{"compound": "rhombohedral TiNb2Ru4Al", "space_group": "R-3m", "system": "point defect Ti(Nb) (q = 0), 32-atom supercell, referenced to the pure elements", "method": "DFT-LDA", "remark": "doubtful: it includes the strain energy of another functional's geometry", "defect formation energy [eV]": -1.13}